| compound | space group | case | theory | remark | surface formation energy [J/m2] |
|---|---|---|---|---|---|
| SiPF₇ | P1, no. 1 | (210) face | r2SCAN+rVV10 | - | 0.11 |
| Pd5Cu2In2 | Cmmm | (191) surface | DFT-r2SCAN | - | 1.28 |
| VTc4Si3 | I4/mcm | (110) surface | DFT-r2SCAN | - | 2.18 |
| Cu2CdSiS4 | Pmc21 | (010) surface | DFT-r2SCAN | - | 0.51 |
| Cu₃H₂ | R3̄c, no. 167 | (101̄7) face | DFT-r2SCAN | - | 0.05 |
| Zr₂NiOsSb₂ | P4̄m2, no. 115 | (112) face, nonmagnetic calculation | DFT-r2SCAN | - | 1.75 |
| Co₅Ni₇ | Cmmm, no. 65 | (041) face | DFT-r2SCAN | - | 2.45 |
| ordered Ge₀.₇₅Si₀.₂₅O₂ | P3₂21, no. 154 | (123̄1) face | DFT-r2SCAN | may be polar | 1.57 |